DFT results

According to GGA-PBE, cubic Cs2TlBiBr6 (Fm-3m) (biaxial ε_∥ = +1.5%, (001) plane) has a calculated smallest direct gap of 1.783 eV.